Calculated properties

Ta adatom on Rh(111) by transition-state theory on RPBE with PBEsol's prefactor (remark: the same calculation in r2SCAN+rVV10 missed its lab check on barriers) => Γ_hop per path in the easiest direction at 25 °C 720000 s⁻¹, Γ_hop per path in the easiest direction at 100 °C 1.5e+07 s⁻¹, Γ_hop per path in the easiest direction at 250 °C 4.5e+08 s⁻¹, Γ_hop per path in the easiest direction at 400 °C 3e+09 s⁻¹
single adatom of Co on Mo(110) with one quarter of its top-layer sites taken by Ge by transition-state theory on PBEsol with r²SCAN+rVV10's prefactor (remark: not checked against measurements; the added element's arrangement is assumed) => Γ_hop per path in the easiest direction at 25 °C 31 s⁻¹, Γ_hop per path in the easiest direction at 100 °C 4900 s⁻¹, Γ_hop per path in the easiest direction at 250 °C 1.6e+06 s⁻¹, Γ_hop per path in the easiest direction at 400 °C 3.9e+07 s⁻¹
Sb adatom on Au(111) by transition-state theory on r²SCAN+rVV10 (remark: this method missed its lab check on barriers) => Γ_hop per path in the easiest direction at 25 °C 5.6e+08 s⁻¹, Γ_hop per path in the easiest direction at 100 °C 3e+09 s⁻¹, Γ_hop per path in the easiest direction at 250 °C 2.1e+10 s⁻¹, Γ_hop per path in the easiest direction at 400 °C 6e+10 s⁻¹
single Co adatom on 1 ML pseudomorphic Ru/Pt(111) by transition-state theory on r²SCAN+rVV10 with PBEsol's prefactor (remark: not checked against measurements; the slab's magnetism may be an artefact; the added element's arrangement is assumed) => Γ_hop per path in the easiest direction at 25 °C 3.4e+10 s⁻¹, Γ_hop per path in the easiest direction at 100 °C 8.7e+10 s⁻¹
isolated Na atom on bare Si(100) with tilted surface dimers in p(2×2) order by transition-state theory on r²SCAN+rVV10 (remark: this method missed its lab check on barriers; probably depends on the cell's size; the prefactor is assumed, and may be tenfold off; only a scale, as the barrier is under 3 kT) => Γ_hop per path in the easiest direction at 400 °C 9.9e+10 s⁻¹
Sn adatom on Ag(100) by transition-state theory on RPBE with r²SCAN+rVV10's prefactor (remark: the same calculation in r2SCAN+rVV10 missed its lab check on barriers) => Γ_hop per path in the easiest direction at 25 °C 3100 s⁻¹, Γ_hop per path in the easiest direction at 100 °C 190000 s⁻¹, Γ_hop per path in the easiest direction at 250 °C 2e+07 s⁻¹, Γ_hop per path in the easiest direction at 400 °C 2.7e+08 s⁻¹
single adatom of Co on Cu(111) with one quarter of its top-layer sites taken by Pd by transition-state theory on RPBE with r²SCAN+rVV10's prefactor (remark: not checked against measurements; the added element's arrangement is assumed; only a scale, as the barrier is under 3 kT) => Γ_hop per path in the easiest direction at 250 °C 1.8e+11 s⁻¹, Γ_hop per path in the easiest direction at 400 °C 2.9e+11 s⁻¹
single adatom of W on Ru(0001) with one quarter of its top-layer sites taken by Cr by transition-state theory on r²SCAN+rVV10 with PBEsol's prefactor (remark: not checked against measurements; the added element's arrangement is assumed) => Γ_hop per path in the easiest direction at 25 °C 7.2e-09 s⁻¹, Γ_hop per path in the easiest direction at 100 °C 9.7e-05 s⁻¹, Γ_hop per path in the easiest direction at 250 °C 4.9 s⁻¹, Γ_hop per path in the easiest direction at 400 °C 2000 s⁻¹